{"compound": "Zn₃SeTe₂", "space_group": "P6₃mc", "method": "Stillinger-Weber (force field)", "remark": "without LO-TO splitting", "maximum zone-center phonon frequency (no LO-TO splitting) [cm^-1]": 310}
{"compound": "Ni₄Pt₇", "space_group": "P-1", "method": "r2SCAN meta-GGA", "remark": "doubtful; without LO-TO splitting", "maximum zone-center phonon frequency (no LO-TO splitting) [cm^-1]": 208}
{"compound": "AlZnBa₂", "space_group": "R3m", "method": "DFT (PBEsol)", "remark": "without LO-TO splitting", "maximum zone-center phonon frequency (no LO-TO splitting) [cm^-1]": 236}
{"compound": "Al₃Cu₂NiHf₂Sc", "space_group": "Amm2", "method": "MACE-MPA-0 (machine-learned potential)", "remark": "without LO-TO splitting", "maximum zone-center phonon frequency (no LO-TO splitting) [cm^-1]": 319}
{"compound": "InSbSe₂", "space_group": "R-3m", "method": "DFT (PBEsol)", "remark": "without LO-TO splitting", "maximum zone-center phonon frequency (no LO-TO splitting) [cm^-1]": 142}
{"compound": "In5Sn", "space_group": "R32", "method": "r2SCAN meta-GGA", "remark": "doubtful: it relaxed to a cell whose proportions differ from the given one's by over 8%; without LO-TO splitting", "maximum zone-center phonon frequency (no LO-TO splitting) [cm^-1]": 98}
{"compound": "Co₅BSi₂", "space_group": "I4/mcm", "method": "SevenNet-l3i5 (machine-learned potential)", "remark": "without LO-TO splitting", "maximum zone-center phonon frequency (no LO-TO splitting) [cm^-1]": 530}
{"compound": "Ca2Ir2In", "space_group": "P4/mbm", "method": "DFT (PBEsol)", "remark": "without LO-TO splitting", "maximum zone-center phonon frequency (no LO-TO splitting) [cm^-1]": 259}